First-principles data

Within r²SCAN, Fe2 O5 Si1 (I4_1/amd) is found to have a largest local moment of 3.92 μB, a saturation magnetisation μ_0M_s of 0.00 T and a FM stabilisation energy against the most favourable competing order of -118 meV per magnetic atom.